First-principles data

EuAl3(BO3)4 [No. 5]
functional: r²SCAN
number of electrons in occupied 5d states per Eu atom: 1.1
band center ε_5d − E_VBM of occupied Eu states: -3.33 eV
number of electrons in occupied 4f states per Eu atom: 6.2
band center ε_4f − E_VBM of occupied Eu states: -1.07 eV
number of electrons in occupied 3p states per Al atom: 0.7
band center ε_3p − E_VBM of occupied Al states: -4.66 eV

Ca2ZrTiAs4 [No. 10]
functional: r²SCAN
average volume per atom: 22.2 A^3/atom

KCaCrO4 [P21/m]
functional: r2SCAN+U
average Bader volume per K atom: 20.5 Å³
average Bader volume per Ca atom: 12.1 Å³
average Bader volume per Cr atom: 7.6 Å³
average Bader volume per O atom: 17.8 Å³

NbV2 [P63/mmc]
functional: r²SCAN
bulk modulus B: 196 GPa

Rb3Ce2PaS6 [C2/m]
functional: r2SCAN+rVV10
magnitude of the Ce spin magnetic moment with spin-orbit coupling: 1.10 μB
magnitude of the Pa spin magnetic moment with spin-orbit coupling: 1.00 μB
spin contribution to the total magnetic moment with SOC: 3.85 μB per formula unit

huntite-type TbAl3(BO3)4
functional: r²SCAN
mh (∥ ab): 27 m_e

Ca3Au2Zn2As4 [No. 164]
functional: r²SCAN
number of electrons in occupied 4p states per As atom: 4.6
centre of gravity of the occupied As 4p states with respect to the Fermi energy: -3.45 eV

Cs2Ag2SnTe4 [No. 42]
functional: r2SCAN+SOC
spin splitting ΔEVB: 0.00 meV
VB spin-splitting coefficient α: 0.11 eV Å
conduction band spin-splitting energy: 8 meV
spin-splitting parameter α of the conduction band: 0.19 eV Å

VS2 [No. 160]
functional: r2SCAN+rVV10
average volume per atom: 17.6 A^3/atom

ZrMo2Fe9 [No. 166]
functional: r²SCAN
Vzz at the Zr nucleus: 7.20 ×10²¹ V/m²
zirconium electric field gradient (EFG) asymmetry parameter: 0.00
magnitude of the Zr quadrupole coupling constant: 30.7 MHz
highest Zr NQR frequency: 9.20 MHz
Vzz at the Mo nucleus: 3.35 ×10²¹ V/m²
molybdenum electric field gradient (EFG) asymmetry parameter: 0.00

V6MnNi [No. 200]
functional: r²SCAN
number of electrons in occupied 3d states per V atom: 4.0
centre of gravity of the occupied V 3d states with respect to the Fermi energy: -1.66 eV
number of electrons in occupied 3d states per Mn atom: 5.8
centre of gravity of the occupied Mn 3d states with respect to the Fermi energy: -2.20 eV
number of electrons in occupied 3d states per Ni atom: 8.7
centre of gravity of the occupied Ni 3d states with respect to the Fermi energy: -2.62 eV

double perovskite NaBa2OsO6
functional: r²SCAN
Vzz at the Na nucleus: 0.00 ×10²¹ V/m²
Vzz at the Ba nucleus: 0.00 ×10²¹ V/m²
Vzz at the Os nucleus: 0.00 ×10²¹ V/m²
Vzz at the O nucleus: 2.25 ×10²¹ V/m²
oxygen electric field gradient (EFG) asymmetry parameter: 0.00
magnitude of the O quadrupole coupling constant: 1.39 MHz